{"compound": "MgNbMoO6", "space_group": "P4_2nm", "method": "r2SCAN+U", "⟨q_Bader⟩(Mg) [e]": 1.77, "⟨q_Bader⟩(Nb) [e]": 2.91, "⟨q_Bader⟩(Mo) [e]": 2.70, "⟨q_Bader⟩(O) [e]": -1.23}
{"compound": "AuAs3Te4", "space_group": "I4/mmm", "method": "r2SCAN+rVV10", "⟨q_Bader⟩(Au) [e]": -0.26, "⟨q_Bader⟩(As) [e]": -0.06, "⟨q_Bader⟩(Te) [e]": 0.11}
{"compound": "ScZnGe", "space_group": "Pnma", "method": "DFT-r2SCAN", "⟨q_Bader⟩(Sc) [e]": 1.47, "⟨q_Bader⟩(Zn) [e]": -0.15, "⟨q_Bader⟩(Ge) [e]": -1.32}
{"compound": "IrIn5", "space_group": "Pmma", "method": "DFT-r2SCAN", "⟨q_Bader⟩(Ir) [e]": -1.31, "⟨q_Bader⟩(In) [e]": 0.26}
{"compound": "NaSrCrH6", "space_group": "F-43m", "method": "DFT-r2SCAN", "⟨q_Bader⟩(Na) [e]": 0.87, "⟨q_Bader⟩(Sr) [e]": 1.53, "⟨q_Bader⟩(Cr) [e]": 1.17, "⟨q_Bader⟩(H) [e]": -0.59}
{"compound": "SrLa2Pd4Ge4", "space_group": "Immm", "method": "DFT-r2SCAN", "⟨q_Bader⟩(Sr) [e]": 1.40, "⟨q_Bader⟩(La) [e]": 1.61, "⟨q_Bader⟩(Pd) [e]": -0.77, "⟨q_Bader⟩(Ge) [e]": -0.39}
{"compound": "Na3HgF6", "space_group": "R3", "method": "DFT-r2SCAN", "⟨q_Bader⟩(Na) [e]": 0.91, "⟨q_Bader⟩(Hg) [e]": 1.54, "⟨q_Bader⟩(F) [e]": -0.71}
{"compound": "Ti3TaCo2", "space_group": "P4/mmm", "method": "DFT-r2SCAN", "⟨q_Bader⟩(Ti) [e]": 1.19, "⟨q_Bader⟩(Ta) [e]": -0.88, "⟨q_Bader⟩(Co) [e]": -1.35}
{"compound": "Ta5Ga2Ge", "space_group": "I4/mcm", "method": "DFT-r2SCAN", "⟨q_Bader⟩(Ta) [e]": 0.67, "⟨q_Bader⟩(Ga) [e]": -1.01, "⟨q_Bader⟩(Ge) [e]": -1.32}
{"compound": "SrPt2InSn", "space_group": "P2_1/m", "method": "DFT-r2SCAN", "⟨q_Bader⟩(Sr) [e]": 1.46, "⟨q_Bader⟩(Pt) [e]": -1.26, "⟨q_Bader⟩(In) [e]": 0.45, "⟨q_Bader⟩(Sn) [e]": 0.62}
{"compound": "MnPtCuZn", "space_group": "F-43m", "method": "DFT-r2SCAN", "⟨q_Bader⟩(Mn) [e]": 0.83, "⟨q_Bader⟩(Pt) [e]": -1.13, "⟨q_Bader⟩(Cu) [e]": 0.01, "⟨q_Bader⟩(Zn) [e]": 0.30}
{"compound": "FeGa2Se2S2", "space_group": "C2", "method": "DFT-r2SCAN", "⟨q_Bader⟩(Fe) [e]": 1.03, "⟨q_Bader⟩(Ga) [e]": 1.19, "⟨q_Bader⟩(Se) [e]": -0.77, "⟨q_Bader⟩(S) [e]": -0.94}